Simulation summary

| Crystal | Space group | System | Method | Remark | Isotropic ¹⁴N hyperfine coupling a [MHz] | Axial ¹⁴N hyperfine coupling b (A∥ = a + 2b) [MHz] |
|---|---|---|---|---|---|---|
| β-Si3N4 | P63/m | C on Si's site next to interstitial O, charge -1, spin 1/2, about C1 symmetry, nucleus: N with 2 Si at 1.71 Å, with the most spin | r2SCAN on HSE06 geometries | this charge is never the stable one; in a test radical the isotropic part was over 25% off the all-electron value | 47.2 | 36.3 |